[optB88-vdW on rev-vdW-DF2 geometries] clean rutile TiO2(110), ordered monolayer of the sulfonic acid C8H18O3S (R-SO3H → RSO3* + H*, R = octyl, H* on a surface anion), molecular coverage 2.61 nm⁻², 1 per periodic cell (remark: not checked against measurements; sensitive to the slab's thickness): average reaction energy per adsorbate (uncoated surface and gas as reference, negative = favourable) = -3.13 eV